Simulation summary

r2SCAN+rVV10 predicts that the NaCl(100)/orthorhombic perovskite BaTiO3(100) interface has a work of separation of 1.13 J/m^2, a shortest interatomic distance across the interface of 2.50 Å and an interface dipole potential of -0.0809 eV.
r2SCAN+rVV10 gives the MgCl2(0001)/CaMg2N2(0001) interface a work of separation of 0.235 J/m^2, a shortest interatomic distance across the interface of 2.94 Å and an interface dipole potential of -0.849 eV.